DFT results

HfW₂O₈ [P-3m1, no. 164], (0001) plane strained biaxially by -0.8% by rVV10 (remark: doubtful: it relaxed to a cell whose proportions differ from the given one's by over 8%) -> computed smallest direct gap 3.709 eV
Mg6TeS5 [Cm] by HSE06+D3(BJ) -> computed bandgap energy 3.39 eV
Mo2RuCu [Fm-3m] by PET-OMat-S (machine-learned potential) -> mean atomic volume 14.5 Å^3/atom
CrB-type ScSi by HSE12s+SOC -> computed bandgap energy 0.00 eV; vs experimental value: band gap 0 eV (metallic, no gap)
Ta₅Pt [C2/m, no. 12], (100) plane strained biaxially by +1.5% by SevenNet-0 (machine-learned potential) (remark: without LO-TO splitting) -> highest optical phonon frequency at Γ 131 1/cm
Ba4S3Te [Pmmm] by MACE-MPA-0 (machine-learned potential) -> maximum zone-centre vibrational frequency of the computational cell 195.1 1/cm
La₆Cu₃Ni [Amm2, no. 38], uniaxial [010] strain of -0.5% by HSE06 -> mean atomic volume 27.3 Å^3/atom
CuAuCdSnTe4 [I-4] by PET-OMAD-S (machine-learned potential) -> wavenumber of the lowest-lying optical phonon at the Brillouin zone centre (negative if imaginary) 27.16 1/cm
Ga₇PAs₆ [R3m, no. 160] by r²SCAN -> wavenumber of the lowest-lying optical phonon at the Brillouin zone centre (negative if imaginary) 37.37 1/cm, directionally averaged lattice thermal conductivity κ_L at 300 K 33.07 W m⁻¹ K⁻¹, κ_L perpendicular to c at 300 K 35.51 W m⁻¹ K⁻¹, c-axis component of the lattice thermal conductivity tensor at 300 K 28.21 W m⁻¹ K⁻¹, orientation-averaged phonon thermal conductivity at 300 K for isotopically pure material 33.81 W m⁻¹ K⁻¹
TaSi₂C₃ [P3m1, no. 156] by WC -> computed bandgap energy 0.00 eV
Li3VO4 [I-42m] by PBEsol -> wavenumber of the lowest-lying optical phonon at the Brillouin zone centre (negative if imaginary) 234.0 1/cm, orientationally averaged electronic relative permittivity ε_r,∞ 3.267, orientationally averaged refractive index in the long-wavelength limit 1.808, birefringence (n_e − n_o) -0.003
TiRhCoZn [F-43m, no. 216], pressure: 20 GPa by PET-MAD-S 1.6 (machine-learned potential) -> wavenumber of the lowest-lying optical phonon at the Brillouin zone centre (negative if imaginary) 260.3 1/cm
ordered InAs₀.₂₅Sb₀.₇₅ [Pmm2, no. 25] by rMS-RPBEl -> mean atomic volume 34.2 Å^3/atom
NbO₂F [Cc, no. 9] by rVV10 -> mean atomic volume 14.6 Å^3/atom
ordered NaLiS₀.₅Se₀.₅ [P4mm, no. 99] by PBEsol -> lattice constant a 4.091 Å, c-axis length 6.669 Å, calculated density 2.542 g/cm^3, mean NN distance 2.619 Å
LaCu₂InO₄ [P-3m1, no. 164] by HISS+SOC -> wavenumber of the lowest-lying optical phonon at the Brillouin zone centre (negative if imaginary) 33.58 1/cm